According to r2SCAN, ordered Ba$_{0.25}$Sr$_{0.5}$Ca$_{0.25}$S in P2/m has a formation energy of -2.43 eV/atom. According to SCAN, BaLaAuGa in F-43m has a formation energy of -0.62 eV/atom. According to BEEF-vdW, ordered PbS$_{0.2}$Se$_{0.2}$Te$_{0.6}$ in R3m has a formation energy of -0.34 eV/atom. According to HSE06, V2Pt3 in I4/mmm has a formation energy of -0.65 eV/atom. According to PET-OMAD-S (machine-learned potential), ordered Sn$_{0.25}$Si$_{0.25}$Ge$_{0.5}$ in Pm has a formation energy of 0.08 eV/atom. At the PBEsol level, Sr2BaPbS4 in P2/m shows a formation energy of -1.77 eV/atom. According to r2SCAN+SOC, AgRu$_{2}$ in I4/mcm has a formation energy of 0.96 eV/atom. According to MS0, Al4GaN3O3 in Pmm2 has a formation energy of -2.06 eV/atom. According to LDA, NaAgZnS$_{2}$ in P3m1 (remark: doubtful: it includes the strain energy of another functional's geometry) has a formation energy of -0.64 eV/atom. According to r2SCAN, barium oxide in F$\bar{4}$3m has a formation energy of -2.67 eV/atom. Experimentally, BaO (cubic, Fm-3m) has a formation enthalpy of -548.1 kJ/mol, or -2.84 eV/atom (298 K). At the HSE06 level, In$_{2}$GaP$_{2}$Bi in Cm (remark: doubtful: it includes the strain energy of another functional's geometry) shows a formation energy of -0.21 eV/atom. According to HSE06, ordered In$_{0.8}$Ga$_{0.2}$P$_{0.8}$Sb$_{0.2}$ in Imm2 has a formation energy of -0.29 eV/atom. According to optB88-vdW, La$_{2}$AuGe in Amm2 has a formation energy of -0.87 eV/atom. According to LDA, In$_{3}$Ga$_{2}$AlN$_{6}$ in P3m1 has a formation energy of -0.58 eV/atom. According to r2SCAN, Rb$_{2}$NaAsF$_{6}$ in Fm$\bar{3}$m has a formation energy of -2.70 eV/atom. According to rVV10, ordered SnPtS$_{3}$Te$_{0.5}$Se$_{0.5}$ in Cm has a formation energy of -0.45 eV/atom.